Crystal, Symmetry, System, Method, Mean density of states in a window of roughly ±0.4 eV centred on EF [states/eV per atom]
TaNiGe, P-62m, -, DFT-r2SCAN, 0.643
gamma-Ti3O5, -, "Be_O center (site 1 of 3), 1 in 20", DFT-r2SCAN, 0.519